Computed values

a-Hf2Si2O5N2, reaction Hf-O + H2 → Hf-H + H-O of one molecule with one Hf-O bond, at one 1.96 Å bond picked for a low transition state, with the attacked Hf bonded to 4 O and 2 N, and the leaving O to 1 Si and 1 Hf at an angle of 131° to the bond, before the molecule comes by r2SCAN+rVV10 (remark: a learned potential made the glass) -> Bader charge of the attacked Hf 2.53 e, Bader charge of the leaving O -1.45 e
a-HfO2, reaction Hf-O + H2S → Hf-SH + H-O of one molecule with one Hf-O bond, in the product state for one representative 2.48 Å Hf–O bond, attacked Hf initially coordinated by 7 O, leaving O by 3 Hf at 96° and 138° to that bond by r2SCAN+rVV10 (remark: a learned potential made the glass; other bonds change too; the molecule falls apart with no barrier; the attacked bond doesn't fully break) -> Bader charge of the attacked Hf 2.58 e, Bader charge of the leaving O -1.34 e, Bader charge of the molecule's S -0.63 e, Bader charge of the transferred H 0.60 e